DFT results

When CaHfCd2Sn4 (P4/mmm) is calculated with rev-vdW-DF2, the bulk modulus K is 52 GPa.

When TiMo (R-3m) is calculated with PBE, the volume is 16.3 Å3/atom.